Formula  Symmetry  Case  Functional  Remark  Result
rhombohedral Mg4CdTe5  No. 160  -  HSE06  -  calculated E_g (direct) 2.531 eV
chalcopyrite magnesium silicon arsenide  No. 122  niobium dopant on a magnesium site (NbMg), 1 in 16  r²SCAN  -  a-axis lattice constant 5.919 Å; cell parameter along the c axis 10.69 Å; average bond length at the dopant site (4 nearest neighbors) 2.596 Å; relative change in volume per atom 0.106 %
trigonal niobium diboride  No. 164  germanium dopant on a niobium site (GeNb), 1 in 18  SG4  doubtful: it includes the strain energy of another functional's geometry  energy of substitution 5.09 eV
tetragonal RuCoNi2Al4  No. 123  iridium dopant on a ruthenium site (IrRu), 1 in 4  SevenNet-0 (machine-learned potential)  -  energy of substitution -0.34 eV
trigonal Al8AsSb7  No. 156  cadmium dopant on an aluminum site (CdAl) (site 6 of 8), 1 in 32  DD-r²SCANH  doubtful  calculated max. energy gap near E_F 0.716 eV; net spin magnetization integrated over the cell 0.000 Bohr magnetons; largest local spin magnetic moment μ_spin 0.000 Bohr magnetons
triclinic CaCuW2O8  No. 2  neutral copper-on-tungsten antisite (CuW), 36-atom cell  HSE06  -  calculated highest occupied to lowest unoccupied eigenvalue gap 1.894 eV; net spin magnetization integrated over the cell 4 Bohr magnetons; largest local spin magnetic moment μ_spin 0.870 Bohr magnetons
tetragonal YScN2  No. 141  (001) surface, 7.0 Å film  HSE06  -  surface energy γ 1.13 J/m2
orthorhombic TiIr2  No. 65  (010) surface, 5.9 Å film  PET-OMAD-S (machine-learned potential)  -  surface energy γ 2.97 J/m2
rhombohedral BaBiSbB2O7  No. 146  -  r²SCAN+D3(BJ)  -  harmonic average of the effective mass of holes over crystal directions 1.226 mₑ
Bi2SSeI2  -  freestanding sheet  r²SCAN+D3(BJ)  doubtful  ionization potential (IP) 6.35 eV
caesium silver iron chloride double perovskite  -  -  PBEsol  not the ground state  min. optical phonon freq. at Γ (imag. as negative) 52.91 cm^-1
rhombohedral Ag7In6  No. 166  -  PBEsol  -  bulk modulus B_0 78 GPa
tetragonal CoCuSn4  No. 123  nickel dopant on a copper site (NiCu), 1 in 4  HSE06  -  energy of substitution -0.88 eV
orthorhombic Sc10Bi3Sb5Te2  No. 38  -  PBEsol  -  ΔH_f -0.95 eV/atom
monoclinic KCr5Se8  No. 12  -  HSE06  -  calculated max. energy gap near E_F 0.931 eV; calculated highest occupied to lowest unoccupied eigenvalue gap 0.931 eV; largest local spin magnetic moment μ_spin 3.160 Bohr magnetons
WAl4  P1  Bi substituting for W (11-fold site), 1 in 6  TPSS  doubtful: it includes the strain energy of another functional's geometry  energy of substitution 3.36 eV
L10 CoPt  P4/mmm  Cr substituting for Pt, 25% Cr  SCAN  -  near-Fermi-level density of states (DOS, window half-width ≈ 0.4 eV) 0.996 states/eV per atom; spin polarization ratio near the Fermi energy -23.43 %; net spin magnetization integrated over the cell 12.4 Bohr magnetons; largest local spin magnetic moment μ_spin 3.294 Bohr magnetons
orthorhombic KSr2RuO5  No. 71  (100) surface, 7.7 Å film  PBEsol  not the ground state  ionization potential (IP) 2.81 eV
orthorhombic Li9BiSb2  No. 71  (001) surface, 13.9 Å film  HSE06  -  calculated energy band gap 1.33 eV
monoclinic KAuCdS2  No. 13  phosphorus dopant on a sulfur site (PS), 1 in 12  PBEsol  -  net spin magnetization integrated over the cell 1 Bohr magnetons; largest local spin magnetic moment μ_spin 0.271 Bohr magnetons
rhombohedral Ga2AlB2As5  No. 160  (11-20) surface, 3.7 Å film  GAM  -  ionization potential (IP) 5.24 eV
B1 strontium sulphide  -  neutral vacant strontium site (VSr), 32-atom cell  r²SCAN  -  average nearest-neighbor outward relaxation at the defect site 0.108 Å; largest displacement magnitude among host-lattice atoms 0.108 Å
rhombohedral Ca4Ag2ZnGa  No. 166  (11-20) surface, 10.3 Å film  WC  doubtful: it includes the strain energy of another functional's geometry  surface energy γ 0.85 J/m2
rhombohedral Hf2Ti3Al2C3  No. 166  neutral vacant carbon site (VC) (next to 6 Ti), 40-atom cell, from the pure elements  r²SCAN  -  E_form 3.40 eV